DFT results

the reaction Ru(tmm)(CO)3* → Ru(CH2C(CH)CH2)(CO)3* + H* on Ru(10-15) precovered with 8.9 CO per nm², 1.69 nm² cell, tmm: trimethylenemethane | r²SCAN+rVV10//rev-vdW-DF2 (remark: the same calculation in rev-vdW-DF2 missed its lab check on clean surfaces' barriers; an adsorbed state may be short-lived) | reaction barrier measured from the adsorbed reactant 1.11 eV
wurtzite AlN (P63mc), Si on Al's site next to Zr on Al's site, charge +1, spin 1/2, about C1 symmetry, nucleus: Al with 4 N at 1.86 to 1.89 Å, 3.14 Å from the atom with the most spin | PBEsol on HSE06 geometries (remark: the isotropic part lacks core polarization) | ²⁷Al isotropic hyperfine coupling constant 19.2 MHz | ²⁷Al dipolar hyperfine coupling b (A∥ = a_iso + 2b) 1.64 MHz
zinc-blende GaAs (F-43m, cubic), Sb_i diffusion, path: the lowest for long-range travel, charge +1 | r2SCAN (remark: a rival form or path lies close; this method missed its lab check) | ΔP_min, lowest principal value of the transition-state elastic dipole tensor less the orientational average of the ground-state one (P > 0 for expansion) -7.3 eV | second-largest eigenvalue of the migration dipole tensor P_sad − ⟨Pgs⟩, ground state averaged over its orientations, positive sign for dilation -1.2 eV | largest eigenvalue of ΔPij = Pij(saddle) − ⟨Pij(ground state)⟩ averaged over orientations (positive for lattice expansion) 4.2 eV
tetragonal InAlP2 (P-4m2, tetragonal), Ge_Al | DD-RSH-CAM (remark: a charge may not be stable; this method missed its lab check on levels) | zero-phonon energy for hole capture at a centre of charge 0 2.00 eV | lattice reorganization energy λ (h⁺ capture, initial q = 0) 0.29 eV | average phonon energy for hole capture in charge state 0 38 meV | lower bound on the electron–phonon coupling strength (Huang–Rhys S) for hole capture at defect charge 0 7.8 | classical energy barrier for hole capture by multiphonon emission at charge 0 2.49 eV | emission peak energy for radiative hole capture in charge state 0 1.71 eV
product complex for the gas-phase ligand-exchange reaction Mo(CH3)F5 + Al(CH3)3 → Mo(CH3)2F4 + Al(CH3)2F, spin singlet | PBE0-D3(BJ)//ωB97X-D3(BJ) (remark: not checked against measurements) | enthalpy relative to the separated reactants at 298 K -216.3 kJ/mol
Ga3AlP4 (P-43m), As on Ga's site, an ordered alloy | DD-RSH-CAM | (+2/+1) level relative to the valence band maximum 0.96 eV | (+2/+1) level's depth below the conduction band minimum 1.41 eV | (+1/0) level relative to the valence band maximum 1.36 eV | (+1/0) level's depth below the conduction band minimum 1.01 eV
the reaction CH3CH2I* → CH3CHI* + H* on Rh(111) precovered with 1.9 (Cp) per nm², 1.57 nm² cell | rev-vdW-DF2 (remark: this method missed its lab check on clean surfaces' barriers; only an estimate, as no saddle converged; a reactant or product has no intact minimum; further bonds break past the saddle) | reaction barrier measured from the adsorbed reactant 0.36 eV
fluorinated bixbyite Y2O3(111), with 9.3 F per nm², etch step *YF2 + HF(g) → *YF2-F + H (on 1 O) (HF splitting its H-F bond), at a site with one Y that starts bonded to O at 2.20, O at 2.22, O at 2.28, O at 2.33, F at 2.29 and F at 2.38 Å, 1.94 nm² cell | r²SCAN+rVV10 (remark: not checked against measurements; the surface has many forms, and lower ones may exist) | pre-reaction adsorption energy (negative = favorable) -0.90 eV | relative energy of the product (separated reactants = 0) -1.62 eV
Ge4Se3S (P-1), Te on S's site, an ordered alloy, in the growth that favours it most, with chemical potentials relative to the elements of -0.13 eV for Te and -0.6 eV for S | r²SCAN+rVV10 with HSE06 band edges (remark: not checked against measurements) | formation energy in the 0 charge state with the Fermi level at the valence band maximum 0.19 eV | midgap formation energy 0.19 eV
dication [Zr(C6H5O3)(OH)(H2O)4]²⁺ in water, pentagonal bipyramidal, singlet, ligand bound by 1 carbonyl O and 1 phenolic O; ligand, in any protonation state: maltolate | ωB97M-V/SMD//B3LYP-D4 with no outer waters | net atomic charge of zirconium from intrinsic atomic orbitals 1.76 e | intrinsic atomic orbital charge on the maltolate ligand -0.26 e | IAO charge per coordinated H2O (avg.) 0.21 e | sum of IAO atomic charges over the OH ligand -0.33 e | max q_IAO(H) 0.448 e
a-InGaZnO4 at a low density of 5.53 g/cm³, Ga atom (neighbours O at 1.82, 1.84, 1.85 and 1.85 Å; nearest metal In at 3.03 Å; 4.74 Å from the defect) at an O vacancy with one H 2.3 Å away (charge 0; as H on metal; the missing O was bonded to 1 Ga and 2 Zn; the metals nearest to the vacant site are Ga at 1.6 Å, Zn at 2.0 Å, Zn at 2.7 Å, Ga at 3.0 Å and Ga at 3.7 Å) | r2SCAN (remark: not checked against measurements; a learned potential made the glass; the structure isn't a minimum in HSE06; it may ionize in a larger cell; this method's Ga and In couplings were 30 to 70% too small in two measured radicals; the isotropic part lacks core polarization; this form is never the stable one in HSE06) | ⁶⁹Ga isotropic HFC constant 57.6 MHz | principal hyperfine parameter Aii(⁶⁹Ga), smallest by absolute value 55.8 MHz | principal ⁶⁹Ga hyperfine coupling constant of intermediate magnitude 55.9 MHz | ⁶⁹Ga hyperfine principal value (largest in magnitude) 61.2 MHz
an antiparallel bilayer of CdI2-type PbBr2 in AbC AcB stacking, sites lettered from the bottom, anions in capitals | optB86b-vdW (remark: not checked against measurements; sensitive to the choice of valence shells) | vertical separation between the closest atomic planes of neighboring layers 2.952 Å
2D TaOClI of NbOI2 type with alternating Cl–I bridge order and metal pairing across Cl, high-symmetry nonpolar form, relaxed lattice | r2SCAN (remark: not checked against measurements; it has no polar well) | energy referenced to the polar configuration 0.0 meV per 8-atom cell
cubic TaC (Fm-3m, cubic) | RPBE on rescaled r²SCAN geometries (remark: not checked against measurements) | area-normalised bulk conductance in the ballistic limit ([011] direction, 300 K) 1.06 ×10¹⁵ S/m²
Cl on O's site in amorphous In-Zn oxide (In:Zn = 1:3), mean over sites | HSE06 (relaxed in HSE06) (remark: a learned potential made the glass; not checked against measurements; a lower hop is often missed; one hop doesn't show how mobile it is) | minimum migration barrier for a single Cl hop in the +1 charge state 1.97 eV
hydroxylated (-111)-oriented monoclinic HfO2 surface with 2.3 × 10¹⁴ terminal and 2.3 × 10¹⁴ bridging OH per cm², band of the Hf-O stretch of OH bonded to Hf (one mode per cell) at the reacting site before the step O-H* + Si(nPr)Cl3 → O-Si(nPr)Cl2* + HCl, 1.3 nm² surface cell | PBEsol (remark: such values missed their lab check in r2SCAN+rVV10; less sure, as it couples to atoms that were held) | ν̃_harm 513 cm⁻¹
4H-SiC (P63mc, hexagonal), F_i-Mg_Si, polytype: 4H, site: Si (k), charge: 0, electron spin: 1/2, symmetry: ~Cs | r²SCAN on HSE06 geometries | net spin magnetization summed over all C sites 0.91 electrons | net spin magnetization summed over all F sites 0.02 electrons | net spin magnetization summed over all Mg sites 0.04 electrons | net spin magnetization summed over all Si sites 0.03 electrons
tetragonal SrTiO3(001) with SrO termination, initially bare, after exchange of 5.0 O/nm², each for 2 Br, 1.21 nm² supercell | r²SCAN+rVV10 (remark: a rebuilt layer, which a real surface needn't reach; from a provisional projection) | initial-state average ICOHP of the back bonds to O left unbroken, for surface Ti that gains 1 added Br neighbours -4.44 eV | mean ICOHP of the intact Ti–O back bonds after modification, for surface Ti bonded to 1 added Br -4.87 eV
cubic Mo (Im-3m, cubic), Sb_Mo | RPBE on r²SCAN geometries (remark: not checked against measurements) | Sb defect formation energy (reference: elemental bulk Sb) 0.81 eV
m-ZrO2, Sn_Zr, charge -1, spin 1/2, about C1 symmetry, nucleus: O with 2 Zr at 2.01 to 2.12 Å and 1 Sn at 2.07 Å, 2.07 Å from the atom with the most spin | HSE06 (remark: this charge is never the stable one) | principal component of A(¹⁷O) with the smallest absolute value -54.4 MHz | ¹⁷O A-tensor eigenvalue of intermediate magnitude -54.5 MHz | ¹⁷O principal hyperfine coupling constant (largest in magnitude) -82.3 MHz | core-polarization contribution to the ¹⁷O isotropic hyperfine coupling constant 6.80 MHz
Cu (Fm-3m), Mn-Cl pair (Mn on Cu's site and Cl on Cu's site), 108-site supercell | RPBE on rescaled r²SCAN geometries (remark: not checked against measurements; only an order of magnitude, with no vibrational entropy) | log₁₀ K_pair at 100 °C (dilute-limit equilibrium ratio of pair concentration to the product of isolated-solute concentrations, all per host atom) 2.3 | log₁₀ K_pair at 400 °C (dilute-limit equilibrium ratio of pair concentration to the product of isolated-solute concentrations, all per host atom) 2.0
SiF3 on Si-terminated ZrSi2(021) (cell axes c < a < b) | RPBE//rev-vdW-DF2 (remark: the same calculation in rev-vdW-DF2 missed its lab check) | formation energy relative to HF(g), SiH4(g) and H2(g) -3.81 eV
Nb at one outermost-plane Si site of the Si-terminated MnP-type RhSi(011) slab, indices refer to a cell with b < a < c | BEEF-vdW on rescaled rev-vdW-DF2 geometries (remark: the same calculation in rev-vdW-DF2 missed its lab check on pure metals; reference state: a whole plane shifted sideways, so it may depend on the slab's size) | solute segregation energy (zero at the corresponding site 4.2 Å deep, negative where this site is more stable) -0.31 eV
cubic BN (F-43m, cubic), S_N-O_N, charge +1, spin 1/2, about Cs symmetry, nucleus: N with 4 B at 1.55 to 1.57 Å, 3.68 Å from the atom with the most spin, mean of 2 alike | HSE06 (remark: this charge is never the stable one) | nitrogen-14 hyperfine interaction tensor eigenvalue closest to zero 9.00 MHz | ¹⁴N A-tensor eigenvalue of intermediate magnitude 9.01 MHz | ¹⁴N HFC tensor principal value of greatest magnitude 10.2 MHz | core spin-polarisation contribution to the ¹⁴N Fermi contact term -0.14 MHz